{"compound": "Y3ScC2Te2", "space_group": "P3m1", "method": "DFT-r2SCAN", "intensity reflection coefficient at 450 nm [%]": 27, "intensity reflection coefficient at 550 nm [%]": 40, "intensity reflection coefficient at 633 nm [%]": 38, "intensity reflection coefficient at 650 nm [%]": 37}
{"compound": "intermetallic Ba2MgAg", "space_group": "Cmcm", "method": "DFT-r2SCAN", "intensity reflection coefficient at 450 nm [%]": 57, "intensity reflection coefficient at 550 nm [%]": 63, "intensity reflection coefficient at 633 nm [%]": 60, "intensity reflection coefficient at 650 nm [%]": 60}
{"compound": "intermetallic Ni2Au2In", "space_group": "Imma", "method": "DFT-r2SCAN", "intensity reflection coefficient at 450 nm [%]": 51, "intensity reflection coefficient at 550 nm [%]": 53, "intensity reflection coefficient at 633 nm [%]": 56, "intensity reflection coefficient at 650 nm [%]": 57}
{"compound": "intermetallic YMgAl2", "space_group": "P4/mmm", "method": "DFT-r2SCAN", "intensity reflection coefficient at 450 nm [%]": 63, "intensity reflection coefficient at 550 nm [%]": 60, "intensity reflection coefficient at 633 nm [%]": 58, "intensity reflection coefficient at 650 nm [%]": 58}
{"compound": "palladium bismuth sulfide (Pd3Bi2S2)", "space_group": "C2/m", "method": "DFT-r2SCAN", "intensity reflection coefficient at 450 nm [%]": 50, "intensity reflection coefficient at 550 nm [%]": 49, "intensity reflection coefficient at 633 nm [%]": 52, "intensity reflection coefficient at 650 nm [%]": 53}
{"compound": "intermetallic YZr2Al", "space_group": "Cmcm", "method": "DFT-r2SCAN", "intensity reflection coefficient at 450 nm [%]": 53, "intensity reflection coefficient at 550 nm [%]": 48, "intensity reflection coefficient at 633 nm [%]": 54, "intensity reflection coefficient at 650 nm [%]": 55}
{"compound": "Mg8Ag2Al", "space_group": "Imm2", "method": "DFT-r2SCAN", "intensity reflection coefficient at 450 nm [%]": 83, "intensity reflection coefficient at 550 nm [%]": 82, "intensity reflection coefficient at 633 nm [%]": 82, "intensity reflection coefficient at 650 nm [%]": 82}
{"compound": "hafnium zinc germanide (Hf2ZnGe4)", "space_group": "Cmcm", "method": "DFT-r2SCAN", "intensity reflection coefficient at 450 nm [%]": 52, "intensity reflection coefficient at 550 nm [%]": 55, "intensity reflection coefficient at 633 nm [%]": 58, "intensity reflection coefficient at 650 nm [%]": 58}
{"compound": "intermetallic SrAuZn", "space_group": "Pnma", "method": "DFT-r2SCAN", "intensity reflection coefficient at 450 nm [%]": 63, "intensity reflection coefficient at 550 nm [%]": 55, "intensity reflection coefficient at 633 nm [%]": 51, "intensity reflection coefficient at 650 nm [%]": 52}
{"compound": "intermetallic Au2ZnGa8", "space_group": "C2/m", "method": "DFT-r2SCAN", "intensity reflection coefficient at 450 nm [%]": 73, "intensity reflection coefficient at 550 nm [%]": 74, "intensity reflection coefficient at 633 nm [%]": 73, "intensity reflection coefficient at 650 nm [%]": 73}
{"compound": "HfZrRh", "space_group": "P4/nmm", "method": "DFT-r2SCAN", "intensity reflection coefficient at 450 nm [%]": 52, "intensity reflection coefficient at 550 nm [%]": 60, "intensity reflection coefficient at 633 nm [%]": 57, "intensity reflection coefficient at 650 nm [%]": 57}
{"compound": "SmNi4Si", "space_group": "Cmmm", "method": "DFT-r2SCAN", "intensity reflection coefficient at 450 nm [%]": 53, "intensity reflection coefficient at 550 nm [%]": 60, "intensity reflection coefficient at 633 nm [%]": 63, "intensity reflection coefficient at 650 nm [%]": 64}
{"compound": "intermetallic Ba2Pd6ZnSn", "space_group": "C2/m", "method": "DFT-r2SCAN", "intensity reflection coefficient at 450 nm [%]": 54, "intensity reflection coefficient at 550 nm [%]": 52, "intensity reflection coefficient at 633 nm [%]": 51, "intensity reflection coefficient at 650 nm [%]": 51}
{"compound": "hafnium platinum germanide (HfPt7Ge2)", "space_group": "I4/mmm", "method": "DFT-r2SCAN", "intensity reflection coefficient at 450 nm [%]": 59, "intensity reflection coefficient at 550 nm [%]": 58, "intensity reflection coefficient at 633 nm [%]": 55, "intensity reflection coefficient at 650 nm [%]": 53}
{"compound": "intermetallic Nb12PtZn3", "space_group": "Pmmm", "method": "DFT-r2SCAN", "intensity reflection coefficient at 450 nm [%]": 62, "intensity reflection coefficient at 550 nm [%]": 62, "intensity reflection coefficient at 633 nm [%]": 64, "intensity reflection coefficient at 650 nm [%]": 64}
{"compound": "Mg2Ni2Zn", "space_group": "P4/mbm", "method": "DFT-r2SCAN", "intensity reflection coefficient at 450 nm [%]": 48, "intensity reflection coefficient at 550 nm [%]": 58, "intensity reflection coefficient at 633 nm [%]": 57, "intensity reflection coefficient at 650 nm [%]": 57}
{"compound": "iron indium germanide (Fe3InGe2)", "space_group": "P6/mmm", "method": "DFT-r2SCAN", "intensity reflection coefficient at 450 nm [%]": 49, "intensity reflection coefficient at 550 nm [%]": 57, "intensity reflection coefficient at 633 nm [%]": 53, "intensity reflection coefficient at 650 nm [%]": 54}
{"compound": "intermetallic Cu3Au7", "space_group": "C2/m", "method": "DFT-r2SCAN", "intensity reflection coefficient at 450 nm [%]": 46, "intensity reflection coefficient at 550 nm [%]": 60, "intensity reflection coefficient at 633 nm [%]": 71, "intensity reflection coefficient at 650 nm [%]": 74}
{"compound": "intermetallic Sc5TiRh6", "space_group": "Cmmm", "method": "DFT-r2SCAN", "intensity reflection coefficient at 450 nm [%]": 35, "intensity reflection coefficient at 550 nm [%]": 41, "intensity reflection coefficient at 633 nm [%]": 53, "intensity reflection coefficient at 650 nm [%]": 55}
{"compound": "intermetallic Ca2Ni3PtSn4", "space_group": "P-4m2", "method": "DFT-r2SCAN", "intensity reflection coefficient at 450 nm [%]": 42, "intensity reflection coefficient at 550 nm [%]": 51, "intensity reflection coefficient at 633 nm [%]": 61, "intensity reflection coefficient at 650 nm [%]": 62}
{"compound": "Ag3GeS4", "space_group": "I-42m", "method": "DFT-r2SCAN", "intensity reflection coefficient at 450 nm [%]": 19, "intensity reflection coefficient at 550 nm [%]": 15, "intensity reflection coefficient at 633 nm [%]": 11, "intensity reflection coefficient at 650 nm [%]": 10}
{"compound": "intermetallic ScNiIn5", "space_group": "P4/mmm", "method": "DFT-r2SCAN", "intensity reflection coefficient at 450 nm [%]": 60, "intensity reflection coefficient at 550 nm [%]": 63, "intensity reflection coefficient at 633 nm [%]": 62, "intensity reflection coefficient at 650 nm [%]": 62}
{"compound": "BaRh2AsP", "space_group": "I4mm", "method": "DFT-r2SCAN", "intensity reflection coefficient at 450 nm [%]": 36, "intensity reflection coefficient at 550 nm [%]": 37, "intensity reflection coefficient at 633 nm [%]": 37, "intensity reflection coefficient at 650 nm [%]": 39}
{"compound": "rubidium lead protactinium oxide (Rb4PbPa3O12)", "space_group": "Im-3m", "method": "DFT-r2SCAN", "intensity reflection coefficient at 450 nm [%]": 18, "intensity reflection coefficient at 550 nm [%]": 11, "intensity reflection coefficient at 633 nm [%]": 10, "intensity reflection coefficient at 650 nm [%]": 9}
{"compound": "intermetallic BaMgSn3", "space_group": "I-4m2", "method": "DFT-r2SCAN", "intensity reflection coefficient at 450 nm [%]": 59, "intensity reflection coefficient at 550 nm [%]": 56, "intensity reflection coefficient at 633 nm [%]": 58, "intensity reflection coefficient at 650 nm [%]": 58}
{"compound": "intermetallic Ni4AuZn3", "space_group": "Pmma", "method": "DFT-r2SCAN", "intensity reflection coefficient at 450 nm [%]": 47, "intensity reflection coefficient at 550 nm [%]": 55, "intensity reflection coefficient at 633 nm [%]": 59, "intensity reflection coefficient at 650 nm [%]": 60}
{"compound": "magnesium hafnium tantalum nitride (Mg2HfTa3N6)", "space_group": "C2/m", "method": "DFT-r2SCAN", "intensity reflection coefficient at 450 nm [%]": 37, "intensity reflection coefficient at 550 nm [%]": 54, "intensity reflection coefficient at 633 nm [%]": 53, "intensity reflection coefficient at 650 nm [%]": 53}
{"compound": "intermetallic ZrNi4Zn8", "space_group": "I4/mmm", "method": "DFT-r2SCAN", "intensity reflection coefficient at 450 nm [%]": 54, "intensity reflection coefficient at 550 nm [%]": 56, "intensity reflection coefficient at 633 nm [%]": 57, "intensity reflection coefficient at 650 nm [%]": 56}
{"compound": "barium lanthanum sulfide (Ba3LaS4)", "space_group": "Cmmm", "method": "r2SCAN+rVV10", "intensity reflection coefficient at 450 nm [%]": 13, "intensity reflection coefficient at 550 nm [%]": 8, "intensity reflection coefficient at 633 nm [%]": 5, "intensity reflection coefficient at 650 nm [%]": 5}
{"compound": "Y4AlSeS2", "space_group": "P2/m", "method": "DFT-r2SCAN", "intensity reflection coefficient at 450 nm [%]": 37, "intensity reflection coefficient at 550 nm [%]": 40, "intensity reflection coefficient at 633 nm [%]": 45, "intensity reflection coefficient at 650 nm [%]": 46}
{"compound": "hafnium zinc carbide (Hf4ZnC3)", "space_group": "P6_3/mmc", "method": "DFT-r2SCAN", "intensity reflection coefficient at 450 nm [%]": 40, "intensity reflection coefficient at 550 nm [%]": 35, "intensity reflection coefficient at 633 nm [%]": 44, "intensity reflection coefficient at 650 nm [%]": 47}
{"compound": "intermetallic CaSn", "space_group": "Cmcm", "method": "DFT-r2SCAN", "intensity reflection coefficient at 450 nm [%]": 45, "intensity reflection coefficient at 550 nm [%]": 49, "intensity reflection coefficient at 633 nm [%]": 51, "intensity reflection coefficient at 650 nm [%]": 51}